| compound | symmetry | theory | result |
|---|---|---|---|
| IrGe(101) surface | Pnma, no. 62 | r²SCAN | γ_surf 1.76 J/m2 |
| chalcopyrite BeCN2 | I-42d | r2SCAN+rVV10 | modulus of rigidity (G) 309 GPa; Young's modulus of elasticity 709 GPa |
| Fe5Si3(100) surface | I4/mcm, no. 140 | GGA-PBEsol | γ_surf 2.73 J/m2 |
| Mn4Si3 | P2/m, no. 10 | r²SCAN | net magnetization 1.47 μB/atom |
| BaLa2Ga2As4 | R-3m, no. 166 | r²SCAN | formation energy from the elements -1.14 eV per atom |
| Co2Fe6VO8(PO4)3 | P1 | r2SCAN+U | net magnetization 0.00 μB/atom |
| NaZnBi(210) surface | Pnma, no. 62 | r2SCAN+rVV10 | γ_surf 0.49 J/m2 |
| Cr5Ge | P4/nmm, no. 129 | r²SCAN | formation energy from the elements 0.02 eV per atom |